Calculated properties

bare (100)-oriented germanium surface with asymmetric dimers in a primitive (2×2) pattern, surface Ge atom (bonded to H and 3 Ge; 0.4 Å below the adsorbate-free surface's top heavy atom) beside reacted HI (split into I (on Ge) and H (on Ge)), coverage = 0.78/nm2
functional: r2SCAN ΔSCF on r2SCAN+rVV10 geometries
remark: its lab check passed, but had no case like this; a 3p hole stands in for the 3d one; other products may be lower
Ge 3d5/2 core ionization energy (relative to the vacuum level of the surface with no adsorbate, calibrated using one experimental peak): 34.00 eV
EB(Ge 3d5/2) − EB(substrate Ge 3d5/2): 0.20 eV
initial-state Ge 3d5/2 chemical shift referenced to the substrate signal: 0.04 eV
relaxation contribution to the Ge 3d5/2 chemical shift with respect to the substrate peak: 0.16 eV